First-principles data

- PtPdF5 [C2/c], neutral platinum-on-palladium antisite defect (Pt_Pd), 28-atom simulation cell, with respect to the elemental phases: DFT-r2SCAN formation enthalpy 0.6 eV
- V4FeCo3Pt2Ni6 [C2]: MACE-MPA-0 (machine-learned potential) Hill-averaged shear modulus G_H 96.33 GPa, Young's modulus (Voigt–Reuss–Hill average) 250.7 GPa, max. Γ phonon freq. (computed cell) 281.7 cm-1, mixing enthalpy with respect to I4mm V2Fe2PtNi3 and I4mm V2Co2PtNi3 -5.075 meV per atom, VRH Poisson's ratio 0.301, polycrystalline longitudinal elastic wave velocity v_l 5.795 km s⁻¹
- Ga3Al5P2As6 [R3m], neutral hydrogen interstitial defect (H_i), 48-atom simulation cell, with respect to the elemental phases: PBEsol+D3 (remark: doubtful: it includes the strain energy of another functional's geometry) formation enthalpy 1.3 eV
- CsRbTeF6 [P3], neutral fluorine self-interstitial (F_i), cell size N_atoms = 27: DFT-r2SCAN net spin magnetization integrated over the cell 1 μ_B, largest single-site spin moment (m_max) 0.189 μ_B